First-principles data

| Formula | Functional | Remark | Result |
|---|---|---|---|
| single Co adatom on Ru(0001) with both in-plane lattice constants reduced by 3% | RPBE | not checked against measurements | lowest hopping diffusion barrier 0.202 eV |
| lone Cu adatom on a double pseudomorphic Co layer supported on Cu(100) | RPBE | not checked against measurements; the added element's arrangement is assumed | lowest hopping diffusion barrier 0.406 eV; energy barrier for the exchange mechanism with a surface atom 0.978 eV |
| single Mo adatom on Mo(110) with 25% of the surface-layer atoms replaced by Ru | PBEsol | not checked against measurements; the added element's arrangement is assumed | lowest hopping diffusion barrier 0.965 eV |